## β-Si3N4(0001) with 6.0 F and 6.0 NH per nm², etch step (*N)2SiF2 + HCl(g) → (*N)SiClF2 + *NH (HCl breaking the Si-N back bond; once the site has reacted with 1 HF; the site also has a dative bond to *NH2), 1.50 nm² cell
HSE06-D3(BJ)//r2SCAN+rVV10 with a ωB97M-V cluster correction results
remark: not checked against measurements
adsorption energy of the pre-reaction complex (negative if exothermic): -0.33 eV

## gas-phase reaction of Sc(N(CH<sub>3</sub>)<sub>2</sub>)3 with atomic oxygen to form Sc(CH<sub>3</sub>NCH<sub>2</sub>)(N(CH<sub>3</sub>)<sub>2</sub>)2 and OH
ωB97X-D3(BJ) results
S(products) − S(reactants) at 298 K and 1 bar: 36.7 J/(mol K)
change in zero-point energy on reaction: -12.0 kJ mol⁻¹